First-principles data

formula; space group; functional; result
BaCuN(001) surface; #15; r2SCAN; adsorption energy of whole NH3 in r2SCAN -0.73 eV
Li2CaSn2Te4; R-3m; DD-RSH-CAM with spin-orbit coupling; computed excess of the least direct gap over the band gap by DD-RSH-CAM 0.00 eV
La4Pt6O19; #197; r2SCAN; volume 12.8 Å³/atom
BaGeSi5N8; Cc; HSE06; net moment 0.00 μB/atom